First-principles data

r2SCAN+U run on Li8Mn3Cr(PO4)6 in #1 finished: bulk modulus = 86 GPa
r2SCAN+U run on TiTaO4 in #109 finished: total magnetic moment per atom = 0.0 μB per atom
HSE06 run on Ag2BeSnTe4 in I-4 finished: calculated direct band gap = 1.19 eV
r²SCAN run on Y2CoSe in Cmcm finished: energy of antiparallel relative to parallel spins with identical cell and atomic positions = -53.5 meV per magnetic atom, Δ(E_AFM − EFM) per +1% volumetric strain = -1.31 meV per magnetic atom, moment magnitude with parallel spin alignment relative to that with antiparallel alignment = 1.04, (V_↑↑ − V_↑↓)/V_↑↓ = -0.32 %
r²SCAN run on Ni5InAs in P4/mmm finished: crystallographic density Dx = 8.96 g/cm³, energy above the convex hull of competing phases = 2 meV/atom, E_coh per atom = 4.25 eV atom⁻¹, electronic DOS g(EF) = 0.18 per eV per atom
r²SCAN run on Ag2NiF4 in #55 finished: bulk modulus = 75 GPa
r²SCAN run on Gd2Ni8P in #38, (010) face finished: surface energy σ = 1.8 J/m²
BEEF-vdW run on Mg5TeSe4 in Immm, compare: mixture finished: energy of formation ΔEf at the BEEF-vdW level = -1.134 eV atom⁻¹, BEEF-vdW ensemble standard deviation of the formation energy = 0.162 eV atom⁻¹, spread in the energy relative to the mixture of competing phases = 61 meV/atom, share of ensemble functionals that energetically favor it over the mixture of competing phases = 11 %
r2SCAN+rVV10 run on SbSeBr in #62 finished: G = 10 GPa, E = 26 GPa
r2SCANh run on BaPd3P2 in #12 finished: crystallographic density Dx = 7.38 g/cm³, energy above the convex hull of competing phases = 67 meV/atom
HSE06 run on RaCd2P2 in #164 finished: calculated band gap Eg = 1.2 eV
r²SCAN run on Ca2PbSiN4 in I-42m finished: heat of formation = -0.6 eV atom⁻¹
r2SCAN+U run on HfV3O9 in #9 (remark: the magnetic order is undecided) finished: total magnetic moment per atom = 0.1 μB per atom
r²SCAN run on MgBeSi2Sb4 in #82 finished: volume per atom = 27 Å³/atom
r²SCAN run on cubic SrVO3 in #221, (100) face finished: surface energy σ = 1.3 J/m²
r²SCAN run on Ti2Pd2Au in #63, (001) face finished: surface energy σ = 1.6 J/m²